Calculated properties

crystal & symmetry & case & theory & remark & result \\
\hline
CaF2-type CoSi$_2$ & - & Fe$_{Co}$ center & DFT (PBEsol) & not checked against measurements & change in formation energy at a hydrostatic volume change of -1.5% 12 meV; change in formation energy at a hydrostatic volume change of +1.5% -12 meV; change in formation energy at -2% biaxial strain in the (001) plane 1 meV; change in formation energy at +2% biaxial strain in the (001) plane -20 meV; change in formation energy at -1% strain under uniaxial stress along [100] 1 meV; change in formation energy at +1% strain under uniaxial stress along [100] -3 meV \\
zinc-blende SiGe & F-43m & N on Si's site, an ordered alloy, in its lowest form at each charge & HSE06 hybrid DFT & the same atoms are lower as another defect; not checked against measurements & change in formation energy at a hydrostatic volume change of -1.5% (charge -1, Fermi level at the valence band top) -149 meV; change in formation energy at a hydrostatic volume change of +1.5% (charge -1, Fermi level at the valence band top) 137 meV; change in formation energy at -2% biaxial strain in the (001) plane in the most favourable orientation (charge -1, Fermi level at the valence band top) -401 meV; change in formation energy at +2% biaxial strain in the (001) plane in the most favourable orientation (charge -1, Fermi level at the valence band top) 26 meV; change in formation energy at -1% strain under uniaxial stress along [110] in the most favourable orientation (charge -1, Fermi level at the valence band top) -203 meV; change in formation energy at +1% strain under uniaxial stress along [110] in the most favourable orientation (charge -1, Fermi level at the valence band top) -59 meV \\
BN & F$\bar{4}$3m & Fe$_{B}$ center, lowest-energy configuration for each charge state & HSE06 hybrid DFT & a doubtful electronic state; not checked against measurements & change in formation energy at a hydrostatic volume change of -1.5% (charge -1, Fermi level at the valence band top) 411 meV; change in formation energy at a hydrostatic volume change of +1.5% (charge -1, Fermi level at the valence band top) -402 meV; change in formation energy at -2% biaxial strain in the (001) plane (charge -1, Fermi level at the valence band top) 685 meV; change in formation energy at +2% biaxial strain in the (001) plane (charge -1, Fermi level at the valence band top) -1056 meV; change in formation energy at -1% strain under uniaxial stress along [110] (charge -1, Fermi level at the valence band top) 145 meV; change in formation energy at +1% strain under uniaxial stress along [110] (charge -1, Fermi level at the valence band top) -252 meV \\
alpha-quartz SiO$_2$ & - & (As$_{Si}$ + F$_{O}$) complex, lowest-energy configuration for each charge state & HSE06 hybrid DFT & the pair may not be bound; not checked against measurements & change in formation energy at a hydrostatic volume change of -1.5% (charge +2, Fermi level at the valence band top) -52 meV; change in formation energy at a hydrostatic volume change of +1.5% (charge +2, Fermi level at the valence band top) 66 meV; change in formation energy at -2% biaxial strain in the (001) plane (charge +2, Fermi level at the valence band top) -150 meV; change in formation energy at +2% biaxial strain in the (001) plane (charge +2, Fermi level at the valence band top) 202 meV; change in formation energy at -1% strain under uniaxial stress along [100] in the most favourable orientation (charge +2, Fermi level at the valence band top) -82 meV; change in formation energy at +1% strain under uniaxial stress along [100] in the most favourable orientation (charge +2, Fermi level at the valence band top) 17 meV \\
Si & - & Ta$_{i}$ center, lowest-energy configuration for each charge state & HSE06 hybrid DFT & - & change in formation energy at a hydrostatic volume change of -1.5% (charge +2, Fermi level at the valence band top) 108 meV; change in formation energy at a hydrostatic volume change of +1.5% (charge +2, Fermi level at the valence band top) -102 meV; change in formation energy at -2% biaxial strain in the (001) plane in the most favourable orientation (charge +2, Fermi level at the valence band top) 372 meV; change in formation energy at +2% biaxial strain in the (001) plane in the most favourable orientation (charge +2, Fermi level at the valence band top) 167 meV; change in formation energy at -1% strain under uniaxial stress along [110] in the most favourable orientation (charge +2, Fermi level at the valence band top) 188 meV; change in formation energy at +1% strain under uniaxial stress along [110] in the most favourable orientation (charge +2, Fermi level at the valence band top) 37 meV \\
sinoite (Si$_2$N$_2$O) & - & (F$_{O}$ + V$_{Si}$) complex, lowest-energy configuration for each charge state & HSE06 hybrid DFT & the supercell may bias an open shell's anisotropy; not checked against measurements & change in formation energy at a hydrostatic volume change of -1.5% (charge -2, Fermi level at the valence band top) 104 meV; change in formation energy at a hydrostatic volume change of +1.5% (charge -2, Fermi level at the valence band top) -120 meV; change in formation energy at -2% biaxial strain in the (001) plane (charge -2, Fermi level at the valence band top) 330 meV; change in formation energy at +2% biaxial strain in the (001) plane (charge -2, Fermi level at the valence band top) -473 meV; change in formation energy at -1% strain under uniaxial stress along [100] (charge -2, Fermi level at the valence band top) 77 meV; change in formation energy at +1% strain under uniaxial stress along [100] (charge -2, Fermi level at the valence band top) -101 meV \\
4H-SiC & P63mc & Ni on Si's site, in its lowest form at each charge & HSE06 hybrid DFT & not checked against measurements & change in formation energy at a hydrostatic volume change of -1.5% (charge -2, Fermi level at the valence band top) 107 meV; change in formation energy at a hydrostatic volume change of +1.5% (charge -2, Fermi level at the valence band top) -106 meV; change in formation energy at -2% biaxial strain in the (001) plane (charge -2, Fermi level at the valence band top) 6 meV; change in formation energy at +2% biaxial strain in the (001) plane (charge -2, Fermi level at the valence band top) -396 meV; change in formation energy at -1% strain under uniaxial stress along [100] in the most favourable orientation (charge -2, Fermi level at the valence band top) -101 meV; change in formation energy at +1% strain under uniaxial stress along [100] in the most favourable orientation (charge -2, Fermi level at the valence band top) -114 meV \\
alpha-Al$_2$O$_3$ & - & W$_{i}$ center, lowest-energy configuration for each charge state & HSE06 hybrid DFT & the supercell may bias an open shell's anisotropy; not checked against measurements & change in formation energy at a hydrostatic volume change of -1.5% (charge +1, Fermi level at the valence band top) 486 meV; change in formation energy at a hydrostatic volume change of +1.5% (charge +1, Fermi level at the valence band top) -476 meV; change in formation energy at -2% biaxial strain in the (001) plane (charge +1, Fermi level at the valence band top) 1010 meV; change in formation energy at +2% biaxial strain in the (001) plane (charge +1, Fermi level at the valence band top) -790 meV; change in formation energy at -1% strain under uniaxial stress along [100] in the most favourable orientation (charge +1, Fermi level at the valence band top) 163 meV; change in formation energy at +1% strain under uniaxial stress along [100] in the most favourable orientation (charge +1, Fermi level at the valence band top) -164 meV \\
monoclinic ZrO2 & P21/c & Cl on O's site next to interstitial O, in its lowest form at each charge & HSE06 hybrid DFT & not checked against measurements & change in formation energy at a hydrostatic volume change of -1.5% (charge +1, Fermi level at the valence band top) 110 meV; change in formation energy at a hydrostatic volume change of +1.5% (charge +1, Fermi level at the valence band top) -144 meV; change in formation energy at -2% biaxial strain in the (001) plane (charge +1, Fermi level at the valence band top) 525 meV; change in formation energy at +2% biaxial strain in the (001) plane (charge +1, Fermi level at the valence band top) -458 meV; change in formation energy at -1% strain under uniaxial stress along [100] (charge +1, Fermi level at the valence band top) -14 meV; change in formation energy at +1% strain under uniaxial stress along [100] (charge +1, Fermi level at the valence band top) 7 meV \\
zinc-blende InP & F-43m & P on In's site next to interstitial H, in its lowest form at each charge & HSE06 hybrid DFT & - & change in formation energy at a hydrostatic volume change of -1.5% (charge +1, Fermi level at the valence band top) -19 meV; change in formation energy at a hydrostatic volume change of +1.5% (charge +1, Fermi level at the valence band top) 14 meV; change in formation energy at -2% biaxial strain in the (001) plane in the most favourable orientation (charge +1, Fermi level at the valence band top) 40 meV; change in formation energy at +2% biaxial strain in the (001) plane in the most favourable orientation (charge +1, Fermi level at the valence band top) 135 meV; change in formation energy at -1% strain under uniaxial stress along [110] in the most favourable orientation (charge +1, Fermi level at the valence band top) 9 meV; change in formation energy at +1% strain under uniaxial stress along [110] in the most favourable orientation (charge +1, Fermi level at the valence band top) -1 meV \\
Ru & - & Re$_{Ru}$ center & DFT (PBEsol) & this method missed its lab check & change in formation energy at a hydrostatic volume change of -1.5% 39 meV; change in formation energy at a hydrostatic volume change of +1.5% -36 meV; change in formation energy at -2% biaxial strain in the (001) plane 78 meV; change in formation energy at +2% biaxial strain in the (001) plane -56 meV; change in formation energy at -1% strain under uniaxial stress along [100] 13 meV; change in formation energy at +1% strain under uniaxial stress along [100] -11 meV \\
AlN & - & (Li$_{Al}$ + H$_{i}$) complex, lowest-energy configuration for each charge state & HSE06 hybrid DFT & the spin is unsure; not checked against measurements & change in formation energy at a hydrostatic volume change of -1.5% (charge +1, Fermi level at the valence band top) 130 meV; change in formation energy at a hydrostatic volume change of +1.5% (charge +1, Fermi level at the valence band top) -136 meV; change in formation energy at -2% biaxial strain in the (001) plane (charge +1, Fermi level at the valence band top) 16 meV; change in formation energy at +2% biaxial strain in the (001) plane (charge +1, Fermi level at the valence band top) -85 meV; change in formation energy at -1% strain under uniaxial stress along [100] in the most favourable orientation (charge +1, Fermi level at the valence band top) -3 meV; change in formation energy at +1% strain under uniaxial stress along [100] in the most favourable orientation (charge +1, Fermi level at the valence band top) -15 meV \\
monoclinic HfO$_2$ & P2$_1$/c & Au$_{i}$ center, lowest-energy configuration for each charge state & HSE06 hybrid DFT & not checked against measurements & change in formation energy at a hydrostatic volume change of -1.5% (charge +3, Fermi level at the valence band top) 260 meV; change in formation energy at a hydrostatic volume change of +1.5% (charge +3, Fermi level at the valence band top) -305 meV; change in formation energy at -2% biaxial strain in the (001) plane (charge +3, Fermi level at the valence band top) 441 meV; change in formation energy at +2% biaxial strain in the (001) plane (charge +3, Fermi level at the valence band top) -542 meV; change in formation energy at -1% strain under uniaxial stress along [100] (charge +3, Fermi level at the valence band top) 66 meV; change in formation energy at +1% strain under uniaxial stress along [100] (charge +3, Fermi level at the valence band top) -74 meV \\
beta-Ga$_2$O$_3$ & C2/m & Mg$_{Ga}$ center, lowest-energy configuration for each charge state & HSE06 hybrid DFT & the supercell may bias an open shell's anisotropy; not checked against measurements & change in formation energy at a hydrostatic volume change of -1.5% (charge 0) 67 meV; change in formation energy at a hydrostatic volume change of +1.5% (charge 0) -70 meV; change in formation energy at -2% biaxial strain in the (001) plane (charge 0) 113 meV; change in formation energy at +2% biaxial strain in the (001) plane (charge 0) -133 meV; change in formation energy at -1% strain under uniaxial stress along [100] (charge 0) 14 meV; change in formation energy at +1% strain under uniaxial stress along [100] (charge 0) -13 meV \\
HfZrO$_4$ & Pc & (C$_{O}$ + N$_{O}$) complex, chemically ordered alloy, most stable configuration at every charge state & HSE06 hybrid DFT & not checked against measurements & change in formation energy at a hydrostatic volume change of -1.5% (charge +3, Fermi level at the valence band top) 158 meV; change in formation energy at a hydrostatic volume change of +1.5% (charge +3, Fermi level at the valence band top) -179 meV; change in formation energy at -2% biaxial strain in the (001) plane (charge +3, Fermi level at the valence band top) 167 meV; change in formation energy at +2% biaxial strain in the (001) plane (charge +3, Fermi level at the valence band top) -252 meV; change in formation energy at -1% strain under uniaxial stress along [100] (charge +3, Fermi level at the valence band top) 124 meV; change in formation energy at +1% strain under uniaxial stress along [100] (charge +3, Fermi level at the valence band top) -127 meV \\
rock-salt TaC & Fm$\bar{3}$m & Mo$_{Ta}$ center & DFT (PBEsol) & not checked against measurements & change in formation energy at a hydrostatic volume change of -1.5% -47 meV; change in formation energy at a hydrostatic volume change of +1.5% 45 meV; change in formation energy at -2% biaxial strain in the (001) plane -124 meV; change in formation energy at +2% biaxial strain in the (001) plane 84 meV; change in formation energy at -1% strain under uniaxial stress along [100] -23 meV; change in formation energy at +1% strain under uniaxial stress along [100] 20 meV \\